{"compound": "hexagonal As1 N2 Si1 Ti4", "space_group": "P-6m2", "system": "fixed Ti4AuSiN2 cell", "method": "DFT-r2SCAN", "resistivity at 300 K [μΩ cm]": 30.9}
{"compound": "trigonal Ag1 Au2 Sr1 Zn2", "space_group": "P-3m1", "method": "DFT-r2SCAN", "resistivity at 300 K [μΩ cm]": 13.6}
{"compound": "orthorhombic Ni1 Pt2 Zn1", "space_group": "Cmmm", "method": "DFT-PBEsol", "resistivity at 300 K [μΩ cm]": 9.1}
{"compound": "tetragonal As4 Cu1 Ti2", "space_group": "P-4m2", "method": "DFT-r2SCAN", "resistivity at 300 K [μΩ cm]": 34.3}
{"compound": "tetragonal C1 Mg1 Ti1 Zr2", "space_group": "P4/mmm", "method": "DFT-r2SCAN", "resistivity at 300 K [μΩ cm]": 37.1}
{"compound": "monoclinic Mo1 P3 Re1 Ta1", "space_group": "Cm", "method": "DFT-PBEsol", "resistivity at 300 K [μΩ cm]": 18.6}
{"compound": "hexagonal Be (beryllium)", "space_group": "P63/mmc", "system": "under +3.6% shear between [0001] and [11-20]", "observed": "unstrained Be (P63/mmc): resistivity = 4.2 μΩ cm (polycrystal, commercially pure grade, up to 1.5% BeO)", "method": "DFT-r2SCAN", "resistivity at 300 K [μΩ cm]": 3.4}
{"compound": "SrGaN", "space_group": "P4/nmm", "method": "DFT-PBEsol", "resistivity at 300 K [μΩ cm]": 28.6}